Calculated properties

## step MoO2I2* + Al* → MoO2I* + AlI* on Mo(321) with a preadsorbed Al coverage of 5.4 nm⁻², lateral cell area: 1.11 nm²
r²SCAN+rVV10//rev-vdW-DF2 results
remark: the same calculation in rev-vdW-DF2 missed its lab check on clean surfaces' barriers
TS energy shift, covered minus clean surface, gas-referenced: 1.90 eV

## the reaction CH2C(C)CHC* → CH2CCHC* + C* on Ru(0001) precovered with 9.8 O per nm², 1.02 nm² cell
RPBE//rev-vdW-DF2 results
remark: the barrier may be too high, as the path starts above the reactants' lowest state
TS energy shift, covered minus clean surface, gas-referenced: 2.79 eV